Compound  Space group  Functional  Result
VP2Se6  R3, #146  r²SCAN+rVV10  shortest P–P distance 2.18 Å; P–Se nearest-neighbor distance 2.20 Å; V–Se nearest-neighbor distance 2.53 Å
Cs2HgTe  Fm-3m, #225  r²SCAN+rVV10  Cs–Hg nearest-neighbor distance 3.83 Å; Cs–Te nearest-neighbor distance 3.83 Å
ScRhBi2  P4/nmm, #129  DFT-r2SCAN  Rh–Bi nearest-neighbor distance 2.77 Å; Sc–Rh nearest-neighbor distance 2.95 Å; shortest Bi–Bi distance 3.18 Å
KTi2Br8  P-1, #2  r²SCAN+U+rVV10  Ti–Br nearest-neighbor distance 2.32 Å; K–Br nearest-neighbor distance 3.27 Å